Calculated properties

According to rev-vdW-DF2 with HSE06 band edges, the point defect Fᵢ in ZrO₂ (zirconium(IV) oxide) [P4₂/nmc, #137] (each chemical potential set to the energy per atom of the pure element) (remark: a lower state may be missing; not checked against measurements) has a formation energy (EF = Eg/2) of -1.47 eV and a thermodynamically stable charge state at EF = E_VBM + Eg/2 of -1 e.

At the rev-vdW-DF2 with HSE06 band edges level, the point defect Coᵢ in rutile titanium(IV) oxide [P4₂/mnm, #136] (each chemical potential set to the energy per atom of the pure element) (remark: a lower state may be missing; not checked against measurements) shows a formation energy (EF = Eg/2) of -0.73 eV and a thermodynamically stable charge state at EF = E_VBM + Eg/2 of 3 e.